Computed values

Calculations on ThPtH (#11) with r²SCAN yield a wavelength of the reflectance dip of 610 nm and a reflectance R(λ_dip) of 42 %. Calculations on NbAsO4 (P-1) with HSE06 yield a calculated E_gap of 3.4 eV. With r²SCAN, we obtain for Sr₆Au₅Sb (#71) a DOS at EF of 0.48 per eV per atom. With r²SCAN, we obtain for TiCo₂Ni (#123) (remark: metallic, and in good metals electrons carry most of the heat) a bulk-to-shear modulus ratio of 1.93, a longitudinal sound velocity of 6.34 km/s, a shear-wave speed cs of 3.51 km/s, an average speed of sound of 3.91 km/s, a TD of 515 K and a κ_min of 1.5 W/mK. Calculations on Ba2ZnIrO6 (Fm-3m) with r²SCAN yield an electron effective mass mn* (density of states) of 1.8 mₑ, a CB effective density of states at 300 K of 6e+19 cm^-3, an energy distance to the next-lowest conduction band with the same spin orientation of 0.31 eV, a valence-band hole effective mass of 2.6 mₑ, a valence-band density-of-states effective mass of 3.2 mₑ and a 300 K effective density of valence-band states NV of 1.4e+20 cm^-3. With r2SCAN+rVV10, we obtain for LiTl₂CuTe₂ (#72) a me* of 0.23 mₑ. Calculations on Sc₂Pt₄InGe (#38) with r²SCAN yield a L* of 75, an a* of 2, a b* of 5 and a chroma (C*ab) of 5. With r2SCAN+U, we obtain for Ca₃PuTi₄O₁₂ (#6) a volume per atom of 11 A^3/atom. With r2SCAN shifted to the HSE06 gap, we obtain for In(SH)S (Pmn21) a calculated onset–gap separation (E_onset − E_gap) of 0.22 eV, an E_onset (direct absorption, α = 10/μm) of 3.30 eV, a 589 nm absorption coefficient due to k-conserving transitions of 0.91 per μm and an ideal solar cell efficiency for a 0.5 μm thick absorber with direct absorption only of 18.6 %. With r2SCAN+rVV10, we obtain for Ta₂PdTe₅ (#63) an electric field gradient Vzz at Pd of 2.40 ×10²¹ V/m², an asymmetry parameter η of the Pd EFG tensor of 0.57, an abs(CQ) for Pd of 38.4 MHz, a highest ν_NQR(Pd) of 10.9 MHz, an electric field gradient Vzz at Ta of -8.91 ×10²¹ V/m² and an asymmetry parameter η of the Ta EFG tensor of 0.31. Calculations on NaYZnSe₃ (#11) with r2SCAN+rVV10 yield an electron effective mass mn* (density of states) of 0.98 mₑ, a CB effective density of states at 300 K of 2.4e+19 cm^-3, an energy offset of the second conduction band from the first of 0.38 eV, a valence-band hole effective mass of 0.90 mₑ, a valence-band density-of-states effective mass of 1.9 mₑ and a 300 K effective density of valence-band states NV of 6.8e+19 cm^-3. With r2SCAN+rVV10, we obtain for In2Ga3As3S3 (Pmm2) an a-axis hole mass mh,a of 0.41 mₑ, a c-axis hole effective mass of 3.5 mₑ and a hole effective mass along the b axis of 38 mₑ.